Simulation summary

Compound; Symmetry; Theory; Result
YZrN2; R-3m; DFT-r2SCAN; net spin moment 0.00 μ_B/atom
orthorhombic CsMoSe₂; Immm; DFT-r2SCAN; "site magnetic moment (max.) 0.57 μ_B; μ_0M_s 0.00 T; Fermi-level spin polarization magnitude 0.0 %; energy by which FM order is favored over the best competing order -10 meV per magnetic atom"
Hg2CdO2; C2/m; DFT-HSE06; computed direct band gap 1.75 eV
orthorhombic LiBrO₄; Cmcm; rev-vdW-DF2; mass per unit volume 3.29 g/cm3